[r²SCAN+D4] monoclinic C₁₆H₈N₄Se (space group P2₁, #4): calculated density = 1.83 g/cm3, formation energy ΔEcp relative to the most competing phases = 279 meV per atom
[r2SCAN] cubic Ni₃CoFe₄ (space group Im3̄m, #229): volume per atom = 11.5 Å³/atom
[r2SCAN] Ni2CuSi2 (space group Pmc21): calculated VBM–CBM gap = 0.00 eV
[PBEsol+DMFT at 600 K with a fixed double counting, paramagnetic] monoclinic Al₂Fe₆Ti₂ScY (space group Pm, #6), double counting: fixed, bands: pbesol, kelvin: 600: Eg (DMFT, paramagnetic) = 0.0 eV, DMFT mass renormalization = 2.17, γ_DMFT per f.u. = 105.9 mJ/(mol K²), largest screened local moment along one axis from paramagnetic DMFT = 1.03 Bohr magnetons, maximum DMFT instantaneous local moment √⟨m_z²⟩ = 2.08 Bohr magnetons
[HSE06] cubic Sc₄C₃ (space group I4̄3d, #220): calculated VBM–CBM gap = 0.97 eV
[r²SCAN+U] monoclinic V₃Li₂O₅ (space group C2/m, #12): volume per atom = 9.0 Å³/atom
[r²SCAN+rVV10] trigonal Nb₂Zn₂Se₅ (space group P3, #143): calculated density = 6.04 g/cm3, formation energy ΔEcp relative to the most competing phases = 65 meV per atom, E_coh = 4.26 eV atom⁻¹, density of states at the Fermi energy = 0.10 per eV per atom
[r2SCAN] hexagonal WV₂B₂C₂ (space group P6₃/mmc, #194), no spin: volume per atom = 9.0 Å³/atom
[r²SCAN+rVV10] monoclinic MoSe₃ (space group P2₁, #4): calculated VBM–CBM gap = 1.09 eV
[r2SCAN] Sc2BeSi3 (space group Fmmm): calculated density = 3.24 g/cm3, formation energy ΔEcp relative to the most competing phases = 29 meV per atom, E_coh = 4.90 eV atom⁻¹, density of states at the Fermi energy = 0.17 per eV per atom
[r²SCAN+U] orthorhombic V₂SiO₄ (space group Pmma, #51): G = 99 GPa, E = 254 GPa
[r²SCAN+rVV10] monoclinic V₃As₂Se₃ (space group C2/m, #12): volume per atom = 17.5 Å³/atom
[HSE06] orthorhombic FeLiSe₂ (space group Pna2₁, #33): calculated direct band gap = 2.21 eV
[r2SCAN] rhombohedral SnAg₆Co (space group R3̄m, #166): ΔEf = 0.16 eV atom⁻¹
[r²SCAN+rVV10] hexagonal Mo₁₃P₃N₁₂ (space group P6̄2m, #189): magnetization M = 0.00 μB/atom
[HSE06 fit to orders] cubic Co₅O₈As (space group F4̄3m, #216), transition: Curie: mean-field Curie temperature from HSE06 energy mapping = 526 K, Curie-Weiss temperature from HSE06 energy mapping = -430 K, magnon bandwidth W from a fit to HSE06 energies of magnetic configurations = 129 meV, spin-wave stiffness D from HSE06 energy mapping = 257 meV Å²